DFT results

We ran r²SCAN on V$_\text{Al}^{×}$ in AlCsTe$_{3}$ (P2$_{1}$/c) and found that its change of the net moment by a vacancy is 1 μB.